Computed values

DFT (r2SCAN) run on LaPd2VO6 (space group No. 132) finished: theoretical density = 6.42 g cm⁻³, E_hull (compound itself excluded from the hull) = 283 meV/atom, E_coh per atom = 5.31 eV atom⁻¹, density of states at the Fermi level = 0.29 per eV per atom
r2SCAN+rVV10 run on ScAl4Bi (space group I4/mmm) finished: theoretical density = 4.83 g cm⁻³, E_coh per atom = 3.91 eV atom⁻¹, density of states at the Fermi level = 0.292 per eV per atom
r2SCAN+U run on Mg2CdFeSb8O24 (space group No. 47) finished: theoretical density = 6.29 g cm⁻³, E_hull (compound itself excluded from the hull) = 20 meV/atom
r2SCAN+U run on La4Ti2ReO12 (space group No. 148) finished: theoretical density = 7.18 g cm⁻³, E_hull (compound itself excluded from the hull) = 58 meV/atom
DFT (r2SCAN) run on YCu5O4 (space group P2/c) finished: theoretical density = 5.92 g cm⁻³, E_hull (compound itself excluded from the hull) = 54 meV/atom, E_coh per atom = 4.79 eV atom⁻¹
r2SCAN+U run on Fe2O(PO4) (space group C2/c) finished: theoretical density = 4.11 g cm⁻³, E_hull (compound itself excluded from the hull) = 2 meV/atom [lab value: Fe2O(PO4) (Pnma): density 4.18 g/cm³ (single crystal, direct density measurement)]
DFT (r2SCAN) run on MnAl2Sn (space group No. 136) finished: theoretical density = 5.19 g cm⁻³, E_hull (compound itself excluded from the hull) = 257 meV/atom, E_coh per atom = 3.36 eV atom⁻¹, density of states at the Fermi level = 0.23 per eV per atom
DFT (r2SCAN) run on Mn6WO12 (space group No. 148) finished: theoretical density = 5.99 g cm⁻³, E_hull (compound itself excluded from the hull) = 67 meV/atom, E_coh per atom = 5.31 eV atom⁻¹
r2SCAN+rVV10 run on Cu3SnO5 (space group No. 14) finished: theoretical density = 6.54 g cm⁻³, E_hull (compound itself excluded from the hull) = 51 meV/atom, E_coh per atom = 4.48 eV atom⁻¹
r2SCAN+rVV10 run on Bi3SbTe6 (space group No. 6) finished: theoretical density = 7.28 g cm⁻³, E_hull (compound itself excluded from the hull) = -1 meV/atom, E_coh per atom = 2.78 eV atom⁻¹
r2SCAN+rVV10 run on Cs2CdSe3 (space group No. 9) finished: theoretical density = 4.48 g cm⁻³, E_hull (compound itself excluded from the hull) = 66 meV/atom, E_coh per atom = 2.84 eV atom⁻¹
DFT (r2SCAN) run on CoP2 (space group P21212) finished: theoretical density = 5.16 g cm⁻³, E_hull (compound itself excluded from the hull) = 22 meV/atom, E_coh per atom = 4.33 eV atom⁻¹ [lab value: CoP2 (monoclinic, P21/c): density 5.08 g/cm³ (300 K)]
r2SCAN+rVV10 run on Rh2PdPtIn2Sb2 (space group No. 6) finished: theoretical density = 10.86 g cm⁻³, E_hull (compound itself excluded from the hull) = 65 meV/atom, E_coh per atom = 4.64 eV atom⁻¹, density of states at the Fermi level = 0.36 per eV per atom
DFT (r2SCAN) run on LaNiB (space group No. 61) finished: theoretical density = 6.75 g cm⁻³, E_hull (compound itself excluded from the hull) = 11 meV/atom, E_coh per atom = 5.34 eV atom⁻¹, density of states at the Fermi level = 0.50 per eV per atom
DFT (r2SCAN) run on Ba3HfO5 (space group No. 11) finished: theoretical density = 6.82 g cm⁻³, E_hull (compound itself excluded from the hull) = 55 meV/atom, E_coh per atom = 6.18 eV atom⁻¹
DFT (r2SCAN) run on Ti4Si (space group No. 166) finished: theoretical density = 4.50 g cm⁻³, E_hull (compound itself excluded from the hull) = 158 meV/atom, E_coh per atom = 4.95 eV atom⁻¹, density of states at the Fermi level = 0.24 per eV per atom